HfNbCrN3 (C2/c) | hybrid DFT (HSE06) | net magnetic moment 0.52 μB per atom
Nb3TaCo4 (P4/mmm) | DFT (PBEsol) | net magnetic moment 0.84 μB per atom